DFT results

With mTASK, we obtain for Ag2CdGeTeS3 in P1 an electron effective mass of 0.21 m0.

With r2SCAN, we obtain for a GdBiO4(0 0 1) slab in P21/c (3.9 Å thick film) a specific surface energy of 1.07 J/m2.

With LDA, we obtain for a HCdOF(0 1 0) slab in Pmn21 (11.0 Å thick film) a calculated energy band gap of 1.92 eV.

Calculations on a neutral In vacancy (site 1 of 4) in In7As2Sb5 in C2/m (42-atom host supercell) with r2SCAN yield a D(E) averaged from about 0.4 eV below to about 0.4 eV above EF of 0.381 states/eV per atom.